First-principles data

LDA run on Cd1 Mg1 S3 Zn1 in P63mc, (10-10) face, 10.3 Å slab finished: ionisation energy = 4.2 eV
r2SCAN run on Cd1 Te5 Zn4 in I-4, (100) face, 19.4 Å slab finished: ionisation energy = 5.5 eV
vdW-DF2 run on Cd1 K2 S4 Sn1 in I-4, (100) face, 18.1 Å slab finished: ionisation energy = 6.0 eV
LDA run on Al1 B3 N2 P2 in Cm, freestanding sheet, 1L nanosheet (remark: doubtful) finished: ionisation energy = 5.6 eV
HSE06 run on F6 Sr1 Te1 in C2/m, (100) face, 8.9 Å slab finished: ionisation energy = 8.4 eV
rVV10 run on Cl6 Li2 Te1 in P-31m, freestanding sheet, 1L nanosheet finished: ionisation energy = 7.7 eV
r2SCAN run on Cl6 Na1 Tl2 Y1 in R-3, (11-20) face, 7.5 Å slab finished: ionisation energy = 6.9 eV
HSE12 run on Mo2 Nb2 O11 in R-3m, freestanding sheet, 2-layer finished: ionisation energy = 10.2 eV
r2SCAN run on Cs1 Cu1 F3 in P4/mbm, (101) face, 6.7 Å slab finished: ionisation energy = 6.0 eV
r2SCAN+rVV10 run on LiAg3Ru2O6 in C2/m, (010) surface, 4.4 Å film finished: ionisation energy = 5.7 eV
HSE06 run on CsSnFBr2 in P21/m, (010) surface, 6.6 Å film (remark: doubtful: the cells may differ in a second way, such as a distortion that only some of them made, so their differences needn't come from the stated change) finished: ionisation energy = 6.4 eV
r2SCAN+D3(BJ)-ATM run on Na2ZrCl6 in R-3, sheet, 2 layers finished: ionisation energy = 8.5 eV
PBEsol run on lithium hexafluorostannate in P42/mnm, (001) face, 18.4 Å slab finished: ionisation energy = 8.7 eV
PBEsol run on Ga3 In1 N2 Sb2 in Cm, (010) face, 9.5 Å slab finished: ionisation energy = 4.7 eV
HSE12s run on Cs2 I3 Rb1 in Immm, (100) face, 10.6 Å slab finished: ionisation energy = 5.9 eV
HSE06 run on Pb4SnS4Se in Cm, (010) surface, 8.4 Å film finished: ionisation energy = 4.9 eV
PBEsol+D3(BJ) run on NaAgIn2Te4 in I-42m, (100) surface, 12.8 Å film finished: ionisation energy = 4.7 eV
HSE06+D3(BJ) run on S2 Sb4 Se1 Te3 in Cm, freestanding sheet, 2-layer (remark: doubtful) finished: ionisation energy = 6.3 eV
r2SCAN+rVV10 run on germanium selenide, aluminum atom occupying a germanium lattice site (AlGe) in a sheet, 6.25% Al-doped (remark: doubtful) finished: ionisation energy = 5.0 eV
HISS run on Al4 As3 In1 P2 in Cm, (010) face, 4.0 Å slab finished: ionisation energy = 6.4 eV
HSE06@PBE run on Cd2SeTe in Pmn21, (100) surface, 8.9 Å film finished: ionisation energy = 6.0 eV
HISS run on Be2 Hg1 Te4 Zn1 in P3m1, (11-20) face, 8.3 Å slab finished: ionisation energy = 5.9 eV
HSE06 run on Cl6 Re1 Tl2 in Fm-3m, (111) face, 5.6 Å slab (remark: not the ground state) finished: ionisation energy = 6.8 eV
r2SCAN run on lead metastannate in C2/m, (100) face, 12.6 Å slab finished: ionisation energy = 6.8 eV